Simulation summary

Crystal, System, Theory, Remark, "Energy of reactive adsorption from the gas phase, negative for exothermic adsorption [eV]"
"BCl3 adsorbed on bare TiN(111), ending in Ti", "coverage 1.08 per nm², reacted: split into BCl (on Ti) and 2 × Cl (on Ti), 2 B-Cl bonds opened", r2SCAN+rVV10, this method missed its lab check; the slab's magnetism is unchecked; the slab's magnetism is probably much exaggerated; other products may be lower, -6.40
"HI on bare NiSi(010), Miller indices referred to the Pnma cell with b as the short axis", "coverage 0.89 per nm², reacted: split into I (on Si) and H (on Si), 1 I-H bond opened", rev-vdW-DF2, not checked against measurements; the thin slab distorts; other products may be lower, -2.45
SOCl2 on clean monoclinic ZrO2(-111), "coverage 0.75 per nm², reacted: split into SOCl (on O and Zr) and Cl (on Zr), 1 S-Cl bond opened", r2SCAN+rVV10, not checked against measurements; other products may be lower, -3.22
HBr/(2×1)-O/W(110) with half a monolayer of threefold-site O, "coverage 0.88 per nm², reacted: split into Br (on W) and H (on W), 1 Br-H bond opened", RPBE, not checked against measurements; other products may be lower, -1.45
acetic acid adsorbed on bare α-Al2O3(0001), "coverage 0.73 per nm², reacted: split into C2H3O2 (on Al) and H (on O), 1 O-H bond opened", r2SCAN+rVV10, other products may be lower, -2.42
H2O on clean 4H-SiC(11-20), "coverage 0.93 per nm², reacted: split into OH (on Si) and H (on C), 1 O-H bond opened", RPBE-D3//r2SCAN+rVV10, the same calculation in r2SCAN+rVV10 missed its lab check; other products may be lower, -3.13
"WCl6 on an initially clean TiO2(101) surface, anatase polymorph", "coverage 0.86 per nm², reacted: split into WCl5 (on O and Ti) and Cl (on Ti), 1 W-Cl bond opened", RPBE-D3//r2SCAN+rVV10, not checked against measurements; other products may be lower, -1.38
ZnMe2 adsorbed on bare β-Ga2O3(010), "coverage 0.73 per nm², reacted: split into ZnCH3 (on O) and CH3 (on Ga), 1 Zn-C bond opened", HSE06-D3//r2SCAN+rVV10, "not checked against measurements; the surface is metastable, as it has a lower form; other products may be lower", -3.07
SF4 adsorbed on bare Mo(110), "coverage 0.89 per nm², reacted: split into S (on Mo) and 4 × F (on Mo), 4 S-F bonds opened", r2SCAN+rVV10, this method missed its lab check; other products may be lower, -12.30
"SiMe3(OMe) adsorbed on bare θ-TaN(0001), ending in Ta", "coverage 1.12 per nm², reacted: split into SiC3H9O (on Ta), CH2 (on Ta) and H (on Ta), 1 Si-C and 1 C-H bonds opened", vdW-DF2, "the same calculation in r2SCAN+rVV10 missed its lab check; the surface is metastable, as it has a lower form; other products may be lower", -3.07
SiMe3F adsorbed on bare RuAl(110), "coverage 1.00 per nm², reacted: split into SiC2H6F (on Ru) and CH3 (on Ru), 1 Si-C bond opened", r2SCAN+rVV10, this method missed its lab check; other products may be lower, -1.11
AlCl3/GaN(10-10) with Ga–F capping on every top Ga and N–H capping on every top N, "coverage 1.01 per nm², reacted: split into AlFCl2 (with F from the surface, on F) and Cl (on Ga), 1 Al-Cl bond opened", r2SCAN+rVV10, "not checked against measurements; counts from the monomer, though the vapour can be largely dimers; other products may be lower", -2.37
atomic S on β-Si3N4(0001) with NH2 and NH groups at 6.0 and 6.0 per nm² respectively, "coverage 0.67 per nm², reacted: NSH2 (with NH2 from the surface, on Si)", ωB97M-V//r2SCAN+rVV10, not checked against measurements; other products may be lower, -2.00
"H2Se adsorbate on a bare silicon (100) substrate, p(2×2) buckled-dimer surface", "coverage 0.85 per nm², reacted: split into SeH (on Si) and H (on Si), 1 Se-H bond opened", RPBE-D3//r2SCAN+rVV10, the same calculation in r2SCAN+rVV10 missed its lab check, -2.20
SiHMe3 adsorbed on bare AlN(10-10), "coverage 1.08 per nm², reacted: split into SiC2H7 (on Al and N) and CH3 (on Al), 1 Si-C bond opened", rev-vdW-DF2//r2SCAN+rVV10, not checked against measurements; other products may be lower, -2.57
HCl adsorbed on a clean amorphous HfO2 surface, "coverage 0.84 per nm², reacted: split into Cl (on Hf) and H (on O), 1 Cl-H bond opened", rev-vdW-DF2//r2SCAN+rVV10, "not checked against measurements; one small patch, and a learned potential made the glass; other products may be lower", -2.42
HNO3 on the bare copper (111) surface, "coverage 1.14 per nm², reacted: split into NO2 (on Cu) and OH (on Cu), 1 N-O bond opened", rev-vdW-DF2, the same calculation in r2SCAN+rVV10 missed its lab check; other products may be lower, -2.25
"Si2Cl6 adsorbed on bare CoSi2(111), ending in a Si-Co-Si trilayer", "coverage 0.91 per nm², reacted: split into Si2Cl5 (on Co) and Cl (on Co and Si), 1 Si-Cl bond opened", vdW-DF2, not checked against measurements; other products may be lower, -0.56
"Ti(NMe2)4 adsorbed on Ru(0001), with a full layer of H in fcc hollows", "coverage 0.99 per nm², reacted: TiC8H25N4 (with H from the surface, unbound)", vdW-DF2, not checked against measurements; other products may be lower, -1.09
Sn(NMe2)4 adsorbed on α-quartz SiO2(0001) with 9.7 geminal silanols per nm², "coverage 0.70 per nm², reacted: SnC8H26N4 (with H2 from the surface, on O)", rev-vdW-DF2//r2SCAN+rVV10, the same calculation in r2SCAN+rVV10 missed its lab check; other products may be lower, -1.67
O3 on the bare nickel (111) surface, "coverage 1.20 per nm², reacted: split into 3 × O (on Ni), 2 O-O bonds opened", rev-vdW-DF2, the same calculation in r2SCAN+rVV10 missed its lab check; other products may be lower, -8.50
"SiMe3Cl adsorbed on bare Si0.5Ge0.5(100), with buckled dimers (p(2×2))", "coverage 0.82 per nm², reacted: split into SiC3H9 (on Ge) and Cl (on Si), 1 Si-Cl bond opened", r2SCAN+rVV10, this method missed its lab check; one random arrangement of the alloy; other products may be lower, -2.00
"EtOH adsorbed on hydroxylated wurtzite ZnO(0001), with 5.6 bridging OH per nm²", "coverage 0.92 per nm², reacted: split into C2H5O (on Zn) and H (on O), 1 O-H bond opened", ωB97M-V//r2SCAN+rVV10, not checked against measurements; the slab has an unscreened polarization field; other products may be lower, -1.26
CH2 adsorbed on bare Ir(111), "coverage 0.98 per nm², reacted: split into CH (on Ir) and H (on Ir), 1 C-H bond opened", RPBE, the same calculation in r2SCAN+rVV10 missed its lab check; other products may be lower, -4.40
clean α-MoO3(010) with an adsorbed N atom, "coverage 0.77 per nm², reacted: NO (with O from the surface, on Mo)", rev-vdW-DF2//r2SCAN+rVV10, not checked against measurements; other products may be lower, -3.20
B2H6 on an amorphous InGaZnO4 film surface with [OH] = 6.9 nm⁻², "coverage 0.86 per nm², reacted: split into B2H5 (on O) and H (on Ga), 1 B-H bond opened", ωB97M-V//r2SCAN+rVV10, "not checked against measurements; one small patch, and a learned potential made the glass; the surface is metastable, as it has a lower form; other products may be lower", -1.51
"MeSO3H adsorbed on amorphous Si2N2O with 1.7 NH2, 3.4 OH and 3.4 NH per nm²", "coverage 0.85 per nm², reacted: split into CH3SO3 (unbound) and H (on N), 1 O-H bond opened", RPBE-D3//r2SCAN+rVV10, "not checked against measurements; one small patch, and a learned potential made the glass; the surface is metastable, as it has a lower form; other products may be lower", -1.39
PCl3/C54-TiSi2(001) adsorption system with a bare substrate, "coverage 0.64 per nm², reacted: split into P (on Si and Ti) and 3 × Cl (on Ti), 3 P-Cl bonds opened", rev-vdW-DF2, "not checked against measurements; the thin slab distorts; the surface is metastable, as it has a lower form; other products may be lower", -7.13
NH2 adsorbed on H-terminated Ge(100)-(2×1) with one H per dimer atom, "coverage 0.78 per nm², reacted: NH3 (with H from the surface, unbound)", rev-vdW-DF2//r2SCAN+rVV10, not checked against measurements; other products may be lower, -2.10
SiH2Cl2 adsorbed on bare hexagonal La2O3(0001), "coverage 0.83 per nm², reacted: split into SiH2Cl (on La and O) and Cl (on La), 1 Si-Cl bond opened", r2SCAN+rVV10, not checked against measurements; other products may be lower, -2.38